First-principles data

According to r2SCAN meta-GGA, monoclinic NiRuP4 (P2/m, monoclinic) has a magnetisation of 0.038 T and a spin polarisation at Fermi level of 64 %. At the r2SCAN+rVV10 level, Rb4NbO4 (I-4) shows a magnetisation of 0.031 T and a spin polarisation at Fermi level of 49 %. According to r2SCAN meta-GGA, hexagonal Zr6FeSe2 (P-62m, hexagonal) has a magnetisation of 0.080 T and a spin polarisation at Fermi level of 0.0 %. According to r2SCAN+rVV10, Cs2Sc2US6 (C2/m) has a magnetisation of 0.074 T. According to r2SCAN+U+rVV10, monoclinic RbKVCl6 (C2, monoclinic) has a magnetisation of 0.041 T. At the r2SCAN meta-GGA level, FeRh2Pt (Pmm2) shows a magnetisation of 0.85 T and a spin polarisation at Fermi level of -7 %. According to r2SCAN+U, orthorhombic MnVF4 (Cmmm, orthorhombic) has a magnetisation of 0.30 T. According to r2SCAN+rVV10, orthorhombic CsCuAm2Se4 (Cmcm, orthorhombic) has a magnetisation of 0.62 T and a spin polarisation at Fermi level of 100 %. At the r2SCAN+U level, Sr2VO(AsO4)2 (Cc) shows a magnetisation of 0.064 T. According to r2SCAN meta-GGA, cubic Ba3Ag4Al4 (I-43m, cubic) has a magnetisation of 0.032 T and a spin polarisation at Fermi level of -10 %. At the r2SCAN meta-GGA level, hexagonal Ti2RhPtAl2 (P-6m2, hexagonal) shows a magnetisation of 0.040 T and a spin polarisation at Fermi level of 22 %. According to r2SCAN meta-GGA, orthorhombic NiPd14Te (Amm2, orthorhombic) has a magnetisation of 0.19 T and a spin polarisation at Fermi level of -47 %. At the r2SCAN+U level, trigonal NaYPuCl6 (P-31c, trigonal) shows a magnetisation of 0.27 T. At the r2SCAN meta-GGA level, orthorhombic MgNi6In6 (Immm, orthorhombic) shows a magnetisation of 0.049 T and a spin polarisation at Fermi level of 18 %. At the r2SCAN meta-GGA level, orthorhombic Sc2MgN (Cmcm, orthorhombic) shows a magnetisation of 0.081 T and a spin polarisation at Fermi level of 16 %. According to r2SCAN+U+rVV10, trigonal KAgMoCl6 (P-31c, trigonal) has a magnetisation of 0.093 T. According to r2SCAN meta-GGA, trigonal SnV2O6 (P-31m, trigonal) has a magnetisation of 0.25 T and a spin polarisation at Fermi level of 100 %. According to r2SCAN meta-GGA, Co4AlS8 (F-43m) has a magnetisation of 0.054 T and a spin polarisation at Fermi level of -66 %. According to r2SCAN meta-GGA, TiNi14Al (P4/mmm) has a magnetisation of 0.48 T and a spin polarisation at Fermi level of -76 %. At the r2SCAN meta-GGA level, tetragonal YbAgS2 (I41/amd, tetragonal) shows a magnetisation of 0.093 T and a spin polarisation at Fermi level of -84 %. According to r2SCAN+rVV10, trigonal CrTeBr (P3m1, trigonal) has a magnetisation of 0.44 T. At the r2SCAN+U level, Sr4CoFeO8 (Cmmm) shows a magnetisation of 0.44 T. At the r2SCAN meta-GGA level, monoclinic RbGdBeF6 (P21/m, monoclinic) shows a magnetisation of 0.64 T. At the r2SCAN meta-GGA level, Sc5NSe4 (I4/m) shows a magnetisation of 0.026 T and a spin polarisation at Fermi level of -30 %.